Computed values

PbB2Se2S2 in C2 by CAM-B3LYP (remark: doubtful: it includes the strain energy of another functional's geometry) → mixing enthalpy with respect to I422 PbB2Se4 and I422 PbB2S4 5.626 meV per atom
PbB2Se3S in C2 by WC → mixing enthalpy with respect to I422 PbB2Se4 and I422 PbB2S4 2.920 meV per atom